LiMnO4 (space group #63), Mg_{Li} defect, 1-in-8 replacement by r²SCAN → ΔE_sub -2.2 eV
Hf2Zr2O (space group #123), neutral Vac_{Hf} defect (12-fold site), calculated in a cell of 40 atoms by HSEsol → density of states N(E) averaged over approximately E_F ± 0.4 eV 0.578 states/eV per atom
MgSnSi2O6 (space group #15) by ωB97X → computed largest gap near E_F 9.597 eV, computed HOMO-LUMO gap 9.597 eV
Sb2STe2 (space group #8), P_{S} defect (3-fold site), 1-in-6 replacement by LDA (remark: doubtful: it includes the strain energy of another functional's geometry) → ΔE_sub 1.1 eV
Zr2FePtSb2 (space group #122), Ru_{Fe} defect, 1-in-4 replacement by BLYP (remark: doubtful: it includes the strain energy of another functional's geometry) → ΔE_sub -0.8 eV
Ni5Ga2Sb (space group #139) by SevenNet-0 (machine-learned potential) → G_H 36.54 GPa, polycrystalline Young's modulus (Hill) 102.0 GPa, elastic constant C11 214.3 GPa, elastic constant C12 132.2 GPa, elastic constant C13 147.9 GPa, elastic constant C33 186.3 GPa
L12 Ni3Sn (space group #221), Y_{Sn} defect, 1-in-8 replacement by GGA-PBEsol → ΔE_sub 0.2 eV
TbNiAl2 (space group #63), (001) surface, t_film = 6.8 Å by PBEsol+U+SOC → work function 3.9 eV